{"formula": "Ba9O2Sn3", "sg": "P-3m1", "xc": "r2SCAN", "bulk modulus [GPa]": 29}